First-principles data

crystal; symmetry; case; theory; remark; result
orthorhombic Ba3SrNi4O8; Imm2, orthorhombic; uniaxial strain ∥ [001]: +0.5%; r2SCAN; -; "distance from O to its farthest first-shell neighbor 1.889 Å; mean strain normal to the load axis -0.167 %"
O; C2/m; at 3 GPa; r2SCAN+D3(BJ); -; "distance from O to its farthest first-shell neighbor 1.221 Å; dilatation ΔV/V -11.19 %"
C4H10N2O4; Pccn; -2% biaxial strain in the (010) plane; r2SCAN+D3(BJ); -; "distance from O to its farthest first-shell neighbor 1.267 Å; lattice strain perpendicular to the (010) planes 1.478 %"
Gd2S3-type Y2O3; Pnma; -; HSE06; -; distance from O to its farthest first-shell neighbor 2.688 Å
triclinic C22H12N2O2S; P-1, triclinic; at 4 GPa; rVV10; -; "distance from O to its farthest first-shell neighbor 1.456 Å; dilatation ΔV/V -14.55 %"
PdO2F; C2221; -3% biaxial strain in the (010) plane; r2SCAN; -; "distance from O to its farthest first-shell neighbor 1.320 Å; lattice strain perpendicular to the (010) planes 1.636 %"
monoclinic C5FeO5; C2/c, monoclinic; at 2 GPa; r2SCAN+D3(BJ); -; "distance from O to its farthest first-shell neighbor 1.144 Å; dilatation ΔV/V -11.54 %"
triclinic C8H6O4S2W; P-1, triclinic; -; HSE06+D3; -; distance from O to its farthest first-shell neighbor 1.148 Å
Sn3GeO8; Pmmm; -; r2SCAN; -; distance from O to its farthest first-shell neighbor 2.118 Å
C15H10O2; P-1; at 1 GPa; r2SCAN+D3(BJ); -; "distance from O to its farthest first-shell neighbor 1.234 Å; dilatation ΔV/V -6.022 %"
monoclinic CH6N4O4; P2_1/c, monoclinic; at 4 GPa; HSE06+D3; -; "distance from O to its farthest first-shell neighbor 1.253 Å; dilatation ΔV/V -12.20 %"
triclinic C7H8O2Te; P-1, triclinic; uniaxial strain ∥ [010]: +0.75%; HSE06+D3; -; "distance from O to its farthest first-shell neighbor 1.422 Å; mean strain normal to the load axis -0.074 %"
monoclinic Cd2Zr3O8; C2/m, monoclinic; biaxially strained by +1.5% in the (010) plane; HSE06; -; "distance from O to its farthest first-shell neighbor 2.411 Å; lattice strain perpendicular to the (010) planes -0.828 %"
foordite tin niobate; -; uniaxial strain ∥ [100]: -3.6%; r2SCAN; -; "distance from O to its farthest first-shell neighbor 2.233 Å; mean strain normal to the load axis 0.941 %"
monoclinic Sr2CoN2O8; C2/m, monoclinic; at 8 GPa; r2SCAN; doubtful: the cells may be in different spin or electronic states, so their differences needn't come from the stated change; "distance from O to its farthest first-shell neighbor 1.426 Å; dilatation ΔV/V -9.110 %"
C4H12Br6O4Ta2; P-1; at 1 GPa; r2SCAN+D3(BJ); -; "distance from O to its farthest first-shell neighbor 1.449 Å; dilatation ΔV/V -6.657 %"
orthorhombic strontium stannate; Imma, orthorhombic; biaxially strained by +1% in the (100) plane; HSE06; -; "distance from O to its farthest first-shell neighbor 2.076 Å; lattice strain perpendicular to the (100) planes -0.637 %"
triclinic C14H12N2O4; P-1, triclinic; biaxially strained by +0.8% in the (001) plane; HSE06+D3; -; "distance from O to its farthest first-shell neighbor 1.226 Å; lattice strain perpendicular to the (001) planes -1.035 %"
H-type La2Si2O7; P-1; +0.8% uniaxial strain along [010]; r2SCAN; -; "distance from O to its farthest first-shell neighbor 1.670 Å; mean strain normal to the load axis -0.117 %"
orthorhombic HfZr2TiO8; C222, orthorhombic; biaxially strained by +3% in the (010) plane; PBEsol; -; "distance from O to its farthest first-shell neighbor 2.133 Å; lattice strain perpendicular to the (010) planes -3.618 %"
TiSi2O6; C2; +1.2% uniaxial strain along [010]; r2SCAN; -; distance from O to its farthest first-shell neighbor 1.810 Å
wadsleyite (Mg2SiO4); Imma; at 10 GPa; r2SCAN; -; "distance from O to its farthest first-shell neighbor 1.999 Å; dilatation ΔV/V -4.989 %"
orthorhombic silver aluminum oxide; Pna2_1, orthorhombic; -; r2SCAN; -; distance from O to its farthest first-shell neighbor 1.763 Å
monoclinic indium(III) oxide; C2/m, monoclinic; at 5 GPa; r2SCAN; -; "distance from O to its farthest first-shell neighbor 2.368 Å; dilatation ΔV/V -2.640 %"